DFT results

r²SCAN+rVV10 predicts that tetrakis(dimethylamido)hafnium adsorbed on a full inhibitor layer of CF3COOH (bound by CF3COOH + NH2* → C2O2F3* + NH3; 3.4 per nm²), less one molecule per cell, on amorphous Si3N4 with 4.3 NH2 and 4.3 NH per nm² (1.16 nm² cell) (remark: not checked against measurements; one patch of a glass that a learned potential made; the slab has a lower form) has a molecular adsorption energy (negative if bound) of -0.80 eV.
HSE06-D3(BJ)//r²SCAN+rVV10 gives H2 adsorbed on a full inhibitor layer of butylphosphonic acid (bound by BuPO3H2 + OH* → PC4H10O3* + H2O; 0.7 per nm²) on methylated a-SiO₂ slab modeling SiOCH, bearing 2.8 Si-CH₃ groups and 1.4 OH groups per nm² (1.45 nm² supercell) (remark: r2SCAN+rVV10 missed its lab check on layers' densities and losses; one patch of a glass that a learned potential made; the slab may have a lower form) a molecular adsorption energy (negative if bound) of -0.11 eV.
optB88-vdW//r²SCAN+rVV10 gives (cyclopentadienyl)trimethoxohafnium adsorbed on a full inhibitor layer of bis(dimethylamino)dimethylsilane (bound by SiMe2(NMe2)2 → SiC4H12N* + C2H6N*; 1.3 per nm²) on bare tungsten(110) (1.48 nm² supercell) (remark: not checked against measurements) a molecular adsorption energy (negative if bound) of -0.79 eV.
r²SCAN+rVV10 gives HfCl4 adsorbed on a full inhibitor layer of thiophene (bound by thiophene → C4H4S*; 2.5 per nm²), less one molecule per cell, on bare ruthenium(0001) (1.57 nm² supercell) (remark: not checked against measurements) a molecular adsorption energy (negative if bound) of -1.83 eV.